Simulation summary

Formula; Space group; System; Theory; Remark; Result; measured
SrAl2Ge2; P-3m1; -; r2SCAN+rVV10; -; mean atomic volume 23 A^3/atom; -
CrPO4 (chromium orthophosphate); Cmmm; -; r2SCAN+U; -; magnetic moment 0.0 μ_B/atom; -
Mg30FeVO32; P4/mmm; -; r2SCAN+U; -; mean atomic volume 9 A^3/atom; -
Mo3C2; Fddd; -; r2SCAN; -; magnetic moment 0.0 μ_B/atom; -
Pd2B; Pnnm; spin-orbit: if heavy; r2SCAN; -; "logarithmic average phonon frequency ω_log in r2SCAN, including any spin-orbit correction 13.9 meV; λep⟨(ħω)²⟩ in r²SCAN, including any correction for spin–orbit coupling 248 meV²"; -
BaO (baria); P63/mmc; -; r2SCAN; -; mean atomic volume 25 A^3/atom; -
Ge4WO11; P-1; -; HSE06; -; "calculated direct band gap 4.03 eV; calculated E_gap with SO coupling 4.01 eV"; -
CsNa2Be6(BO3)5; C2; -; r2SCAN; without LO-TO splitting; ω_max(Γ) 1476 1/cm; -
chalcopyrite BeSiP2; -; start: r²SCAN; G0W0 from r2SCAN; -; ΔEg (direct minus fundamental, G0W0 from r²SCAN) 0.00 eV; -
Ba3Al2ThO8; P21; -; PBEsol; -; magnetic moment 0.0 μ_B/atom; -
Hg3Te2S; Imm2; -; r2SCAN+rVV10; -; mean atomic volume 31 A^3/atom; -
Ca2TiTa2N5; R3m; -; r2SCAN, from the optical spectrum; -; Drude plasma frequency 4.08 eV; -
Cu2ZnTiS4; I-4; temperature: 600, bands: hse06, doping: 21; Boltzmann transport at a constant relaxation time (r2SCAN's bands fitted to HSE06's, with spin-orbit coupling); -; "p-type Seebeck coefficient S (CRTA, p = 10²¹ cm⁻³, T = 600 K) 187 μV/K; inertial (conductivity) effective mass at 10²¹ holes/cm³ and 600 K 2.65 m0; Fermi surface complexity factor at a hole concentration of 10²¹ cm⁻³ and 600 K 2.1; p-type PF_max (600 K, τ = 10 fs) 37.2 μW/(cm K²); peak thermoelectric power factor (PF) for holes along the most favourable axis at 600 K with a constant relaxation time of 10 fs 43.7 μW/(cm K²); ratio of the maximum p-type power factor along the best axis to the worst-axis power factor at the same carrier concentration and 600 K 1.8"; -
RbBiMo2O8 (rubidium bismuth double molybdate); P21/c; -; r2SCAN; -; mean atomic volume 16 A^3/atom; -
(010)-oriented Zn2GeSiAs4 surface; Pc; -; r2SCAN; -; E_surf 0.6 J/m²; -
Sr4CrTiV2O12; Cmmm; -; r2SCAN+U; -; heat of formation -3.0 eV per atom; -
CdSb2; I4122; temperature: 300, bands: hse06, carriers: holes, doping: 19; perturbation theory (r2SCAN); -; ε∞ used in AMSET 18.4; -
ZnGa2GeN4; I-4; -; r2SCAN; -; electronic contribution to the dielectric constant from r2SCAN 5.60; -
Hg2In4O2SeS4Cl2; P1; -; r2SCAN+rVV10 with the gap of HSE06, with independent particles; -; "film extinction coefficient at 193 nm 1.21; 193 nm refractive index (RI) of the film 2.07"; -
SbTeBr; Pnma; -; DD-r2SCANH with spin-orbit coupling; -; offset of the lowest direct gap above the band gap computed with DD-r²SCANH 0.10 eV; -
Li2Ti3Pd2CuIn3; I-4m2; -; HSEsol; -; heat of formation -0.4 eV per atom; -
RhGeTe; Pbca; temperature: 600, bands: hse06, doping: 21; Boltzmann transport with scattering in proportion to the density of states (r2SCAN's bands fitted to HSE06's, with spin-orbit coupling); -; "n-type Seebeck coefficient S (n = 10²¹ cm⁻³, T = 600 K, τ⁻¹ ∝ DOS) 31 μV/K; thermopower at 600 K for hole doping of 10²¹ cm⁻³ in the DOS scattering model 45 μV/K"; -
PoTe; Cmcm; -; r2SCAN, intrinsic part, bands filled at 300 K; -; spin-Hall conductivity (SHC) at the r²SCAN level 166 ħ/e S/cm; -
Al2CS; P-3m1; -; HSE06; -; calculated electronic band gap 3.5 eV; -
ScAlF6; R-3; -; r2SCAN; -; bulk modulus B 22 GPa; -
ordered Sn0.2Ge0.8Te; R3m; -; HSE06; -; calculated electronic band gap 0.6 eV; -
CdZnSn2As4; I-4; -; rev-vdW-DF2; -; heat of formation -0.1 eV per atom; -
BaMg2Bi2; P-3m1; start: r²SCAN; GW (G0W0 from r2SCAN); -; calculated electronic band gap 1.4 eV; -
In2WN4; P4122; -; r2SCAN+rVV10; -; "D_calc 8.57 g/cm3; cohesion energy 4.85 eV per atom"; -
(10-1)-oriented LiCuO2 surface; C2/m; -; r2SCAN+U; -; E_surf 0.3 J/m²; -
zincblende beryllium selenide; -; -; r2SCAN; -; calculated electronic band gap 3.1 eV; band gap 4.0 eV
Cs4Pd; I4/mmm; -; r2SCAN+rVV10; -; mean atomic volume 81 A^3/atom; -